DFT results

RPBE ΔSCF on r2SCAN+rVV10 geometries run on pristine Ni(111), Mo atom (in Cl4Mo; bonded to 4 Cl, and to 3 Ni of the surface) of the adsorbed product of the step MoCl5 → MoCl4* + Cl*, at a coverage of 1.20/nm² (remark: not checked against measurements; the product may have lower forms; about the mean of a spin-split line; less sure for a transition metal in a compound) finished: core-level Mo 3d5/2 binding-energy shift (relative to Mo bonded to 6 C in gaseous hexacarbonylmolybdenum, after adding the adsorbate-free surface's work function) = -1.82 eV
PBEsol ΔSCF on r2SCAN+rVV10 geometries run on (0001) face of beta-Si3N4 bearing 6.0 NH2 and 6.0 NH species per square nanometre, O atom (in a molecule with no bond to the surface; bonded to C and Si; accepting an H bond from N; one of 3 alike) of intact adsorbed SiPh(OMe)3, at a coverage of 0.67/nm² (remark: not checked against measurements) finished: core-level O 1s binding-energy shift (relative to O bonded to C and Si in gaseous SiPh(OMe)3) = -0.78 eV
LC-ωPBE run on a Ge dangling bond (backed by three Ge) near the interface of HfO2 on Ge(001), 0.7 Å into the Ge from interface 2, the lower (001) face of Ge against HfO2, total charge 0, reaction: Ge• + HCl → Ge-Cl + H (remark: one path at one site in one model; an end point may not be fully relaxed; not checked against measurements) finished: reaction energy from separated reactants to separated products = 0.64 eV
HSE06-D3(BJ)//r2SCAN+rVV10 run on (001) facet of SnF4, reaction SnBr4* → Sn vacancy + SnBr4(g) at a top Sn atom (originally bonded to 6 F), 1.65 nm² surface cell (remark: not checked against measurements; a state may be metastable) finished: desorption energy of the etch product = 1.72 eV